Calculations on a sheet of SnInSbTe4 with TASK (remark: doubtful) yield an IP of 5.2 eV.
With AM05, we obtain for Pb₂RuBiO₆ [Fm3̄m, no. 225] a net magnetic moment μ of 0.3 μB/atom.
With DFT-HSE06, we obtain for Ag₂Sn₃PbAs₆ [P1, no. 1] an E_form of 0.0 eV atom⁻¹.
Calculations on Pb2CdSnTe4 [Imm2] with PET-MAD-S 1.6 (machine-learned potential) yield a maximum phonon frequency at Γ (simulation cell) of 120.2 cm-1 and a relative energy taking the P4mm atomic ordering with 29% unlike-species pairs as zero of -2.182 meV/atom.